Simulation summary

r²SCAN predicts that a Ti2Mo4CoAl(10-11) slab (No. 166) has an E_surf of 2.70 J m-2.
r2SCAN+rVV10 gives RaBa(O2)2 (C2/m) a cell volume per atom of 17.1 A^3/atom.
HSE06 gives Ag2HgSI2 (Cmc21) a theoretical VBM–CBM gap of 2.42 eV.
r²SCAN gives Pr3AsO6 (Cmc21) a cell volume per atom of 16.4 A^3/atom.
r²SCAN gives Au2Cd (Cmcm) a ΔE_f of -0.17 eV per atom.
r2SCAN+U+rVV10 predicts that V2W3O14 (No. 166) has a shear modulus of elasticity of 48 GPa and a Young's modulus of elasticity of 113 GPa.
HSE06 predicts that YAuS2 (No. 166) has a theoretical VBM–CBM gap of 2.76 eV.
r2SCAN+D4 gives BiSb3Te6 (No. 160) an E_f(V_Te) at the surface of 0.69 eV.
HSE06 predicts that HgW2Se2S2 (P-3m1) has a theoretical VBM–CBM gap of 0.68 eV.
r²SCAN predicts that RbLa2Au4 (I4/mmm) has a magnetization M of 0.00 μ_B/atom.
r²SCAN predicts that SrCu2(BO3)2 (No. 121) has an average surface energy of the equilibrium crystal shape of 0.57 J m-2, a proportion of the equilibrium particle surface occupied by the dominant facet type of 92 %, a flatness of the equilibrium crystal shape of 1.92, an elongation ratio of the Wulff shape of 1, a sphericity of the equilibrium crystal shape of 0.79 and an energy of formation of a 5 nm nanocrystal of -2.039 eV per atom.
r²SCAN predicts that HfZr3N2 (No. 164) has a compression modulus of 161 GPa.
r2SCAN+rVV10 predicts that the (10-12) surface of NaLiTlMgSbSe4 (P63mc) has an E_surf of 0.50 J m-2.
r²SCAN predicts that MgTlAs (No. 11) has a compression modulus of 36 GPa.
r²SCAN predicts that YSAG (Y3Sc2Al3O12) has a calculated density of 4.46 g cm⁻³, an energy relative to competing phases of -14 meV per atom and a cohesive energy of 6.97 eV per atom.
r2SCAN+rVV10 gives Ti14V8SiCH3Se42 (No. 146) a cell volume per atom of 22.3 A^3/atom.